DFT results

At the transition-state theory on rev-vdW-DF2//r²SCAN+rVV10 level, the reaction RuCp2 → C10H9Ru* + H* (by C-H scission, on the surface's metal atoms; RuCp2 = bis(cyclopentadienyl)ruthenium) at a full inhibitor layer of acetic acid (bound by AcOH → C2H3O2* + ½ H2; 5.6 per nm²) on pristine TiN(100) (A = 1.78 nm², P = 10 Pa) (remark: not checked against measurements; from a constrained structure, not a true saddle; with estimated vibrations) shows a log10 of the rate constant of the reaction from the adsorbed state in s⁻¹ (250 °C) of -35.2.

At the transition-state theory on HSE06-D3(BJ)//r²SCAN+rVV10 level, the reaction Mo(CO)6 → Mo(CO)5* + CO at a full inhibitor layer of pivalic acid (bound by tBuCOOH + NH2* → C5H9O2* + NH3; 3.4 per nm²) on a-Si$_3$N$_4$ slab terminated by NH$_2$ (4.3 nm⁻²) and NH (4.3 nm⁻²) (A = 1.16 nm², P = 10 Pa) (remark: not checked against measurements; from a constrained structure, not a true saddle; its edge-sharing tetrahedra may be unusually reactive; one patch of a glass that a learned potential made; the slab has a lower form; with estimated vibrations) shows a log10 of the rate constant of the reaction from the adsorbed state in s⁻¹ (250 °C) of -48.5.

According to transition-state theory on optB88-vdW//r²SCAN+rVV10, the reaction Hf(NMe2)4 → Hf(NMe2)3* + NMe2* (Hf(NMe2)4 = tetrakis(dimethylamido)hafnium) at a full inhibitor layer of pyrrole (bound by pyrrole → C4H4N* + ½ H2; 4.0 per nm²) on clean (111) facet of Cu (A = 1.48 nm², P = 10 Pa) (remark: not checked against measurements; the inhibitors move aside, over an unknown barrier; with estimated vibrations) has a log10 of the rate constant of the reaction from the adsorbed state in s⁻¹ (250 °C) of 1.9.

At the transition-state theory on optB88-vdW//r²SCAN+rVV10 level, the reaction O-H* + MoO2Cl2 → O-MoO2Cl* + HCl at a full inhibitor layer of ethanol (bound by EtOH + OH* → C2H5O* + H2O; 5.4 per nm²) on OH-terminated amorphous Al$_2$O$_3$ (7.2 OH nm⁻²) (A = 1.11 nm², P = 10 Pa) (remark: not checked against measurements; one patch of a glass that a learned potential made; the slab has a lower form; with estimated vibrations) shows a log10 of the rate constant of the reaction from the adsorbed state in s⁻¹ (400 °C) of 8.6.

According to transition-state theory on HSE06-D3(BJ)//r²SCAN+rVV10, the reaction MoO2Cl2 → MoO2Cl* + Cl* on amorphous WO$_3$, OH coverage 4.1 nm⁻² (native WOx model) (A = 1.46 nm², P = 10 Pa) (remark: r2SCAN+rVV10 missed its lab check on sticking probabilities; one patch of a glass that a learned potential made; the saddle may be that of another motion; with estimated vibrations) has a log10 of the rate constant of the reaction from the adsorbed state in s⁻¹ (250 °C) of 8.3.

At the transition-state theory on optB88-vdW//r²SCAN+rVV10 level, the reaction C5H13O2Si* + H2O → C5H14O3Si + H* at a full inhibitor layer of trimethoxy(propyl)silane (bound by Si(nPr)(OMe)3 → SiC5H13O2* + CH2O* + ½ H2; 2.0 per nm²) on clean (110) facet of W (A = 1.48 nm², P = 10 Pa) (remark: r2SCAN+rVV10 missed its lab check on layers' densities and losses; a lower path may exist; other bonds change too; the reference surface relaxed to a lower form; with estimated vibrations) shows a log10 of the rate constant of the reaction from the adsorbed state in s⁻¹ (250 °C) of 3.3.

At the transition-state theory on ωB97M-V//r²SCAN+rVV10 level, the reaction C5H13O2Si* + H2O → C5H14O3Si + H* at a full inhibitor layer of trimethoxy(propyl)silane (bound by Si(nPr)(OMe)3 + H* → SiC5H13O2* + CH4O; 1.6 per nm²) on OH-terminated amorphous Ta$_2$O$_5$ (4.7 OH nm⁻²) (A = 1.27 nm², P = 10 Pa) (remark: r2SCAN+rVV10 missed its lab check on layers' densities and losses; one patch of a glass that a learned potential made; other bonds change too; the slab has a lower form; with estimated vibrations) shows a log10 of the rate constant of the reaction from the adsorbed state in s⁻¹ (250 °C) of -11.4.

At the transition-state theory on HSE06-D3(BJ)//r²SCAN+rVV10 level, the reaction PH2(tBu) → PH2* + tBu* (opening one of the surface's Si-O bonds; PH2(tBu) = (tert-butyl)phosphine) on dried a-SiO$_2$ with strained, exposed Si sites and 1.4 free OH/nm² (A = 1.45 nm², P = 10 Pa) (remark: r2SCAN+rVV10 missed its lab check on sticking probabilities; one patch of a glass that a learned potential made; the slab has a lower form; with estimated vibrations) shows a log10 of the rate constant of the reaction from the adsorbed state in s⁻¹ (250 °C) of -4.8.

According to transition-state theory on HSE06-D3(BJ)//r²SCAN+rVV10, the reaction O-[C3H9Si]* + Ti(NMe2)4 → O-Ti(NMe2)3* + [C3H9Si]NMe2 (Ti(NMe2)4 = tetrakis(dimethylamido)titanium) at a full inhibitor layer of (dimethylamino)trimethylsilane (bound by SiMe3(NMe2) + H* → SiC3H9* + C2H7N; 3.4 per nm²), less one molecule per cell, on OH-terminated amorphous TiO$_2$ (4.1 OH nm⁻²) (A = 1.46 nm², P = 10 Pa) (remark: not checked against measurements; one patch of a glass that a learned potential made; with estimated vibrations) has a log10 of the rate constant of the reaction from the adsorbed state in s⁻¹ (250 °C) of -11.8.

At the transition-state theory on rev-vdW-DF2//r²SCAN+rVV10 level, the reaction O-[C3H9Si]* + Hf(NEtMe)4 → O-Hf(NEtMe)3* + [C3H9Si]NEtMe (Hf(NEtMe)4 = tetrakis(ethylmethylamido)hafnium) at a full inhibitor layer of (dimethylamino)trimethylsilane (bound by SiMe3(NMe2) + H* → SiC3H9* + C2H7N; 2.5 per nm²), less one molecule per cell, on amorphous HfO2 with 6.7 OH per nm² (1.19 nm² cell, gas at 10 Pa) (remark: not checked against measurements; crowded by its periodic images; one patch of a glass that a learned potential made; other bonds change too; with estimated vibrations) shows a log10 of the rate constant of the reaction from the adsorbed state in s⁻¹ (250 °C) of -5.3.

According to transition-state theory on rev-vdW-DF2//r²SCAN+rVV10, the reaction aniline → C6H6N* + H* (by C-H scission) on clean (110) facet of Mo (A = 1.12 nm², P = 10 Pa) (remark: this method missed its lab check on sticking probabilities; with estimated vibrations) has a log10 of the rate constant of the reaction from the adsorbed state in s⁻¹ (250 °C) of 6.3.

According to transition-state theory on optB88-vdW//r²SCAN+rVV10, the reaction AcOH → C2H3O2* + H* (by C-H scission; AcOH = acetic acid) on bare Co(0001) (0.84 nm² cell, gas at 10 Pa) (remark: r2SCAN+rVV10 missed its lab check on sticking probabilities; with estimated vibrations) has a log10 of the rate constant of the reaction from the adsorbed state in s⁻¹ (250 °C) of 4.8.